## In–As bond oxidation in In(OH)$_{2}$(H$_{2}$O)-AsH$_{2}$ (InAs cluster model) by aqueous H$_{2}$O$_{2}$, 3 more waters included explicitly, 1 mol dm⁻³ etchant, oxidation proceeds stepwise
ωB97M-V/SMD//B3LYP-D4 results
remark: this method missed its lab check; B3LYP-D4 and ωB97M-V disagree, so the saddle may be misplaced; probably too high, as this functional overestimates saddles with a long O-O bond; the metal has fewer neighbors than in many solids, so may react far more easily than its film; the metal may hold too few waters; ωB97M-V's barriers on metals are below measured ones
electronic part (gas phase) of the Gibbs activation barrier at 25 °C: 160.4 kJ/mol
implicit solvation contribution to the free energy barrier at 25 °C: -23.5 kJ/mol
ΔZPVE term in ΔG‡ (25 °C): -9.8 kJ/mol
ΔH$_{therm}$ contribution to ΔG‡(25 °C): 2.5 kJ/mol
entropy term (-TΔS) of the free energy barrier at 25 °C: -4.0 kJ/mol

## aqueous cleavage of the Si-H bond of Si(NH2)3-H (a cluster model of hydrogen-rich nitride or polysilazane) by OH⁻, extra explicit waters: 3, etchant: 1 M, mechanism: associative
ωB97M-V/SMD//B3LYP-D4 results
remark: this method missed its lab check
electronic part (gas phase) of the Gibbs activation barrier at 25 °C: -20.9 kJ/mol
implicit solvation contribution to the free energy barrier at 25 °C: 15.7 kJ/mol
ΔZPVE term in ΔG‡ (25 °C): 11.4 kJ/mol
ΔH$_{therm}$ contribution to ΔG‡(25 °C): -6.1 kJ/mol
entropy term (-TΔS) of the free energy barrier at 25 °C: 63.7 kJ/mol

## aqueous Si(OH)$_{3}$-N(CH$_{3}$)$_{2}$ + HF$_{2}$⁻ reaction (Si–N cleavage, SiCN cluster model), extra explicit waters: 3, etchant: 1 M, mechanism: associative
ωB97M-V/SMD//B3LYP-D4 results
remark: this method missed its lab check; ωB97M-V's Si-N barriers are far below those from measured etch rates
electronic part (gas phase) of the Gibbs activation barrier at 25 °C: 29.3 kJ/mol
implicit solvation contribution to the free energy barrier at 25 °C: -13.4 kJ/mol
ΔZPVE term in ΔG‡ (25 °C): 4.1 kJ/mol
ΔH$_{therm}$ contribution to ΔG‡(25 °C): -2.2 kJ/mol
entropy term (-TΔS) of the free energy barrier at 25 °C: 5.3 kJ/mol

## the aqueous cleavage of the Si-O bond of SiH2(OH)-OSiH3 (a cluster model of hydrogen silsesquioxane) by water (helped by H3PO4), 3 further explicit waters, etchant at 1 mol/L, associative path
ωB97M-V/SMD//B3LYP-D4 results
remark: this method missed its lab check
electronic part (gas phase) of the Gibbs activation barrier at 25 °C: -3.3 kJ/mol
implicit solvation contribution to the free energy barrier at 25 °C: 33.2 kJ/mol
ΔZPVE term in ΔG‡ (25 °C): -6.7 kJ/mol
ΔH$_{therm}$ contribution to ΔG‡(25 °C): -3.6 kJ/mol
entropy term (-TΔS) of the free energy barrier at 25 °C: 59.2 kJ/mol